Simulation summary

orthorhombic Ta<sub>4</sub>Pt in Fmmm, no. 69 was studied in r2SCAN, where its V/N equals 17.4 Å^3/atom.

HgGaAlSe4 in I-4 was studied in r2SCAN, where its V/N equals 26.1 Å^3/atom.

Within PBEsol, Al2SSe2 in C2/m (remark: without LO-TO splitting) is found to have a highest Γ-point phonon frequency of 431 cm^-1.

Within AFQMC, rhombohedral AuAlS<sub>2</sub> in R-3m, no. 166 is found to have an atomisation energy per atom of 4.183 eV/atom.

Within PBEsol, rhombohedral Mg<sub>2</sub>Zn<sub>3</sub>Se<sub>4</sub>Te in R3m, no. 160 (-3.6% uniaxial strain parallel to [1-100]) is found to have a V/N of 24.7 Å^3/atom.

Within TASK, monoclinic Cr<sub>4</sub>SeS<sub>7</sub> in Cm, no. 8 is found to have a directionally averaged hole effective mass (harmonic mean) of 1.681 m_0.

Within PET-OMAD-S (machine-learned potential), monoclinic Mg<sub>4</sub>STe<sub>3</sub> in Cm, no. 8 is found to have a V/N of 30.2 Å^3/atom.

Within r2SCAN, cubic Ta<sub>2</sub>WCo in Fm-3m, no. 225 is found to have an enthalpy of formation of -0.09 eV/atom.